Calculated properties

Ta(110) grown on HfSiO4(110) / r²SCAN+rVV10 / shortest nearest-neighbour distance across the interface 2.05 angstrom / interfacial dipole energy 0.74 eV
RbPrSe2(10-11)/cubic CdS(110) heterointerface / r²SCAN+rVV10 with HSE06 band edges (remark: 4f levels left out) / valence-band edge of RbPrSe2 above that of CdS 0.55 eV / conduction-band edge of RbPrSe2 above that of CdS 0.95 eV
Nb(110) on Mo2C(111) (ζ-Fe2N structure) / r²SCAN+rVV10 / interfacial separation 1.39 angstrom
BaTiO3–Sr0.5Pb0.5Hf0.75Ti0.25O3 heterointerface on Sr0.5Pb0.5Hf0.75Ti0.25O3(001) / a dielectric-dependent hybrid + spin-orbit coupling (remark: this method failed a lab check: barrier for electrons) / conduction-band edge of Sr0.5Pb0.5Hf0.75Ti0.25O3 above that of BaTiO3 0.953 eV